First-principles data

RPBE + a Boltzmann size-effect model run on Pd2In (Pnma), no grain boundaries, completely diffuse surface scattering, orientation average (remark: not checked against measurements; its bulk resistivity comes from a calculation that missed its lab check) finished: thin-film resistivity at 295 K (5 nm thick) = 33.2 μΩ cm, thin-film resistivity at 295 K (10 nm thick) = 25.0 μΩ cm, thin-film resistivity at 295 K (20 nm thick) = 20.5 μΩ cm, thin-film resistivity at 295 K (50 nm thick) = 17.8 μΩ cm